Compound  System  Theory  Remark  Result
bare Si(100) p(2×2) surface with tilted dimers  F atom (bonded to Si of the surface; one of 3 alike) of reacted SF4 (split into FS (on Si) and 3 × F (on Si)), at a coverage of 0.85/nm²  PBEsol ΔSCF on r2SCAN+rVV10 geometries  not checked against measurements; other products may be lower  ΔBE(F 1s) relative to the site-averaged value for F bonded to S in gas-phase SF<sub>4</sub> -3.57 eV
clean (10-10)-oriented AlN surface  F atom (bonded to Al of the surface; F-surface Al 1.68 Å) of reacted SF6 (split into F3S (on N) and 3 × F (on Al)), at a coverage of 1.08/nm²  PBEsol ΔSCF on r2SCAN+rVV10 geometries  not checked against measurements; other products may be lower  E<sub>B</sub>(F 1s) − E<sub>B</sub>(F 1s, F bonded to S in SF<sub>6</sub> gas) -6.04 eV
clean (110)-oriented RuAl surface  F atom (bonded to Al of the surface) of reacted CF2 (split into CF (on Ru) and F (on Al)), at a coverage of 1.00/nm²  r2SCAN ΔSCF on r2SCAN+rVV10 geometries  not checked against measurements; other products may be lower  ΔBE(F 1s) vs. F bonded to C in CF<sub>2</sub>(g) (adsorbate-free surface work function Φ added) -6.55 eV; initial-state part of BE(F 1s) + Φ(adsorbate-free surface) − BE(1s of C-bonded F in CF<sub>2</sub> gas) -2.48 eV; F 1s final-state shift (screening part only) vs. C-bonded F in CF<sub>2</sub>(g), after adding the adsorbate-free surface work function -4.07 eV
uncovered (0001) face of ruthenium  F atom (bonded to W, and to Ru of the surface; F-W 1.99 Å, F-surface Ru 2.25 Å; one of 3 alike) of intact adsorbed WF6, at a coverage of 0.99/nm²  RPBE ΔSCF on r2SCAN+rVV10 geometries  not checked against measurements  ΔBE(F 1s) vs. F bonded to W in WF<sub>6</sub>(g) (adsorbate-free surface work function Φ added) -4.22 eV
uncovered (110) face of molybdenum  F atom (bonded to C; one of 3 alike) of intact adsorbed hexafluorobutadiene, at a coverage of 0.89/nm²  PBEsol ΔSCF on r2SCAN+rVV10 geometries  not checked against measurements; at best metastable, as a reacted form is lower  shift in fluorine 1s binding energy, referred to the vacuum level by adding the adsorbate-free surface's work function, from that of C-bonded F lying 1.31 Å from its heavy neighbor in C<sub>4</sub>F<sub>6</sub> vapor -3.98 eV
amorphous SiO2 with 4.1 OH per nm²  F atom (in FN; bonded to N; accepting an H bond from O) of reacted NF3 (split into FNO (with O from the slab, with no bond to the surface) and 2 × F (on Si)), coverage 0.69 per nm²  HSE06 ΔSCF on r2SCAN+rVV10 geometries  not checked against measurements; one small patch, and a learned potential made the glass; the surface is metastable, as it has a lower form; other products may be lower; less sure, as electrons probably drifted into a level that the hole pulls down  E<sub>B</sub>(F 1s) − E<sub>B</sub>(F 1s, F bonded to N in NF<sub>3</sub> gas) -4.31 eV
amorphous InGaZnO4 with 6.9 OH per nm²  F atom (no bond to the surface; accepting an H bond from O) of reacted NF3 (split into FNO (with O from the slab, with no bond to the surface), F (on Ga and Zn) and F (on Ga)), coverage 0.86 per nm²  r2SCAN ΔSCF on r2SCAN+rVV10 geometries  not checked against measurements; one small patch, and a learned potential made the glass; the surface is metastable, as it has a lower form; other products may be lower; less sure, as electrons probably drifted into a level that the hole pulls down  E<sub>B</sub>(F 1s) − E<sub>B</sub>(F 1s, F bonded to N in NF<sub>3</sub> gas) -5.56 eV; final-state component ΔE<sub>final</sub> of the F 1s shift from F bonded to N in NF<sub>3</sub> gas -2.42 eV
uncovered (111) face of aluminum  F atom (in CF; bonded to C) of reacted CF2 (split into CF (on Al) and F (on Al)), at a coverage of 0.91/nm²  r2SCAN ΔSCF on r2SCAN+rVV10 geometries  not checked against measurements; other products may be lower  ΔBE(F 1s) vs. F bonded to C in CF<sub>2</sub>(g) (adsorbate-free surface work function Φ added) -6.34 eV; initial-state part of BE(F 1s) + Φ(adsorbate-free surface) − BE(1s of C-bonded F in CF<sub>2</sub> gas) -2.54 eV; F 1s final-state shift (screening part only) vs. C-bonded F in CF<sub>2</sub>(g), after adding the adsorbate-free surface work function -3.80 eV